## KCoCl3, slab model of the (10-10) surface, ~12 Å thick, indexed on the ordered crystal's axes, outermost K replaced by Na
PBEsol results
DOS within ~0.2 eV of EF: 0.799 states/eV per atom
spin polarisation near the Fermi level: -94.98 %
largest on-site spin moment: 2.447 μB

## NbWS3Se (P21/m), atomically thin sheet, 1-layer slab
r²SCAN+D3(BJ) results
DOS within ~0.2 eV of EF: 0.393 states/eV per atom